Computed values

## Cs3 O4 Ta1 (Pnma)
r2SCAN results
shear modulus: 8 GPa
elastic modulus: 21 GPa

## C3 Hf1 Ta2 (Immm)
r2SCAN results
shear modulus: 224 GPa
elastic modulus: 542 GPa

## Li1 Mg4 O16 P4 Sc1 (P1̄)
r2SCAN results
shear modulus: 35 GPa
elastic modulus: 89 GPa

## Na4 O5 W1 (P1̄)
r2SCAN results
shear modulus: 48 GPa
elastic modulus: 116 GPa

## La2Ni3IrGe4 (P4mm)
r2SCAN results
shear modulus: 41 GPa
elastic modulus: 110 GPa

## Al1 Ti1 Zr1 (P6₃/mmc)
r2SCAN results
shear modulus: 69 GPa
elastic modulus: 172 GPa

## SrAu2O4 (I41/a)
r2SCAN+U results
shear modulus: 45 GPa
elastic modulus: 119 GPa

## V2FeB2 (P4/mbm)
r2SCAN results
shear modulus: 202 GPa
elastic modulus: 482 GPa

## Ca4ZnO5 (I4)
r2SCAN+rVV10 results
shear modulus: 72 GPa
elastic modulus: 180 GPa

## NiAsO3 (P-31m)
r2SCAN+U results
shear modulus: 50 GPa
elastic modulus: 130 GPa

## HfTaN2 (P4/mmm)
r2SCAN+rVV10 results
shear modulus: 155 GPa
elastic modulus: 402 GPa

## Cr1 Nb36 Si23 (Pmm2)
PBEsol results
shear modulus: 120 GPa
elastic modulus: 302 GPa

## In1 Ir1 O6 Sc1 (P321)
r2SCAN results
shear modulus: 65 GPa
elastic modulus: 172 GPa

## Ru1 Sn1 (P2₁3)
r2SCAN results
shear modulus: 82 GPa
elastic modulus: 211 GPa

## AgHg2InTe4 (I-42m)
r2SCAN results
shear modulus: 14 GPa
elastic modulus: 37 GPa

## Ag2 La1 Zn3 (P6/mmm)
r2SCAN results
shear modulus: 37 GPa
elastic modulus: 97 GPa

## Ca2Pd3Ge (R-3m)
r2SCAN results
shear modulus: 36 GPa
elastic modulus: 97 GPa

## Al1 As4 In3 (I4̄2m)
r2SCAN+rVV10 results
shear modulus: 32 GPa
elastic modulus: 82 GPa

## Zr5TaSi4 (P4/m)
r2SCAN+rVV10 results
shear modulus: 105 GPa
elastic modulus: 257 GPa

## Cr1 I1 Se1 (Pmmn)
r2SCAN+rVV10 results
shear modulus: 21 GPa
elastic modulus: 50 GPa

## P1 Rh1 V1 (Pnma)
r2SCAN results
shear modulus: 110 GPa
elastic modulus: 280 GPa

## K3 O8 Ta1 (I4̄2m)
PBEsol results
shear modulus: 16 GPa
elastic modulus: 41 GPa

## Al4 Rh2 Sc5 (Pbam)
r2SCAN results
shear modulus: 52 GPa
elastic modulus: 132 GPa

## Ga5 Ni1 Y1 (P4/mmm)
r2SCAN results
shear modulus: 47 GPa
elastic modulus: 119 GPa